{"formula": "R3m MoS2(0001)/R-3 Y6WO12(11-20)", "xc": "r2SCAN+rVV10 with HSE06 band edges", "barrier height for holes going from MoS2 to Y6WO12 [eV]": -0.0115, "barrier height for electrons going from Y6WO12 to MoS2 [eV]": -3.02}
{"formula": "I-42d CdSnP2(110) on Pbam Bi2Al4O9(100)", "xc": "r2SCAN+rVV10 with HSE06 band edges", "barrier height for holes going from CdSnP2 to Bi2Al4O9 [eV]": 1.65, "barrier height for electrons going from Bi2Al4O9 to CdSnP2 [eV]": -1.01}
{"formula": "Fm-3m CaS(100)/P4/nmm TmOI(001)", "xc": "r2SCAN+rVV10 with HSE06 band edges", "remark": "4f levels left out", "barrier height for holes going from CaS to TmOI [eV]": 1.66, "barrier height for electrons going from TmOI to CaS [eV]": 1.04}
{"formula": "Fm-3m SrO(100)/P3121 Te(10-10), lattice match 2", "xc": "r2SCAN+rVV10 with HSE06 band edges", "barrier height for holes going from SrO to Te [eV]": -1.42, "barrier height for electrons going from Te to SrO [eV]": 2.95}
{"formula": "F-43m GaAs(110) on I-42d ZnGeAs2(110)", "xc": "r2SCAN+rVV10 with HSE06 band edges", "barrier height for holes going from GaAs to ZnGeAs2 [eV]": -0.0872, "barrier height for electrons going from ZnGeAs2 to GaAs [eV]": 0.197}
{"formula": "I-42d CuBSe2(110)/P2/c MgWO4(110)", "xc": "r2SCAN+rVV10 with HSE06 band edges", "barrier height for holes going from CuBSe2 to MgWO4 [eV]": 3.94, "barrier height for electrons going from MgWO4 to CuBSe2 [eV]": 1.48}
{"formula": "I41/amd LuPO4(100)/Fd-3m Si(111)", "xc": "r2SCAN+rVV10 with HSE06 band edges", "barrier height for holes going from LuPO4 to Si [eV]": -4.82, "barrier height for electrons going from Si to LuPO4 [eV]": 2.36}
{"formula": "Fm-3m RbI(110)/Pm-3m Sr3BiN(110), lattice match 2", "xc": "r2SCAN+rVV10 with HSE06 band edges", "barrier height for holes going from RbI to Sr3BiN [eV]": -4.49, "barrier height for electrons going from Sr3BiN to RbI [eV]": -0.608}
{"formula": "Fm-3m KI(100)/P43212 ZnP2(001)", "xc": "r2SCAN+rVV10 with HSE06 band edges", "barrier height for holes going from KI to ZnP2 [eV]": -2.21, "barrier height for electrons going from ZnP2 to KI [eV]": 0.379}
{"formula": "Pn-3m Cu2O(110) on I-4 ZnIn2Te4(100)", "xc": "r2SCAN+rVV10 with HSE06 band edges", "barrier height for holes going from Cu2O to ZnIn2Te4 [eV]": -0.562, "barrier height for electrons going from ZnIn2Te4 to Cu2O [eV]": -0.0559}
{"formula": "Fm-3m BaF2(111)/Pnma SrV2O6(100)", "xc": "r2SCAN+rVV10 with HSE06 band edges", "barrier height for holes going from BaF2 to SrV2O6 [eV]": 0.798, "barrier height for electrons going from SrV2O6 to BaF2 [eV]": 5.43}
{"formula": "R-3 MgTiO3(0001)/R-3c Cr2O3(0001)", "xc": "r2SCAN+rVV10 with HSE06 band edges", "barrier height for holes going from MgTiO3 to Cr2O3 [eV]": -2.29, "barrier height for electrons going from Cr2O3 to MgTiO3 [eV]": -1.57}